| compound | space group | case | functional | remark | result |
|---|---|---|---|---|---|
| (10-10)-oriented C14 YRu2 surface | - | 13.5 Å film | DFT-HSE06 | - | work function Φ 2.93 eV |
| (101)-oriented La5Cu4Zn surface | No. 123 | 7.1 Å film | DFT-HSE06 | - | calculated band gap Eg 0.00 eV |
| strontium scandate | No. 63 | neutral V_Sc, 42-atom cell, from the pure elements | DFT (LDA) | doubtful: it includes the strain energy of another functional's geometry | E_form 13.71 eV |
| (11-20)-oriented RbNaTlBi surface | No. 160 | 10.6 Å film | TM | - | calculated minimum direct band gap 0.754 eV |
| Mg6MnFeO8 | P4/mmm | S substituting for O (next to 6 Mg), 1 in 16 | PBEsol+DMFT | - | maximum PM-phase persistent d-shell moment 4.822 μ_B; highest instantaneous on-site magnetic moment of the d electrons 4.839 μ_B |
| CaGe2O5 | No. 55 | Cd_Ge (5-fold site), 1 in 8 | DFT-HSE06 | - | a 7.450 Å; lattice constant b 8.406 Å; lattice parameter c 5.722 Å; average of the 5 shortest interatomic distances from the doping site 2.046 Å; ΔV/V (per-atom volumes) 3.154 % |
| (010)-oriented K2HgCl4 surface | No. 12 | 4.2 Å film | DFT-HSE06 | - | EA 3.05 eV |
| MgCd4Zn3S8 | Cm | neutral Zn-on-Cd antisite (site 3 of 4), 32-atom cell, from the pure elements | DFT (LDA) | doubtful: it includes the strain energy of another functional's geometry | E_form -0.32 eV |
| Cd8Se3Te5 | No. 8 | I_Te (site 2 of 3), 1 in 10 | r2SCAN+D3(BJ) | - | calculated maximum bandgap in the neighbourhood of the Fermi energy 1.008 eV; calculated occupied-unoccupied gap 0.000 eV |
| (100)-oriented Ta3As surface | No. 82 | 12.9 Å film | DFT-PBEsol | - | DOS within ~0.2 eV of EF 0.757 states/eV per atom |
| Li2BaSiTe4 | No. 121 | - | DFT-PBEsol | - | reciprocal of the direction-averaged inverse hole effective mass 0.465 m_0; GH 14.22 GPa; E_VRH 36.61 GPa; elastic modulus C11 52.48 GPa; elastic modulus C12 25.50 GPa |
| InSb-IV | Cmcm | Ca substituting for In (site 2 of 2), 8.33% Ca | DFT-PBEsol | - | DOS within ~0.4 eV of EF 0.398 states/eV per atom |
| Fe2Pt4Pd3 | C2/m | (001) surface, 15.4 Å film | DFT-PBEsol | - | work function Φ 4.88 eV |
| (11-20)-oriented MoRhCo2 surface | No. 156 | 5.3 Å film | DFT-HSE06 | - | net magnetization 1.09 μB per atom |
| aluminum diboride | No. 191 | Si_Al, 1 in 8 | DFT-r2SCAN | - | a 2.994 Å; lattice parameter c 3.290 Å; average of the 12 shortest interatomic distances from the doping site 2.399 Å; ΔV/V (per-atom volumes) 0.748 % |
| Cd6S5Se | No. 47 | - | DFT-HSE06 | - | calculated maximum bandgap in the neighbourhood of the Fermi energy 0.888 eV; calculated occupied-unoccupied gap 0.888 eV |